Crystal	Space group	Functional	Result
C₄H₈CuN₂O₆	P2₁/c	r2SCAN+rVV10	elastic stiffness C11 22.3 GPa; elastic stiffness C12 11.9 GPa; elastic stiffness C13 15.7 GPa; elastic stiffness C22 35.7 GPa; elastic stiffness C23 23.7 GPa; elastic stiffness C33 45.8 GPa
Cs4P2Se9	C2/c	r2SCAN+rVV10	elastic stiffness C46 -1.3 GPa